At the hybrid DFT (HSE06) level, monoclinic ZnCdHgAsI3 in Pm (remark: doubtful: it includes the strain energy of another functional's geometry) shows an energy of mixing from Cd2HgAsI3 and Zn2HgAsI3 in the Pm structure of -0.971 meV/atom.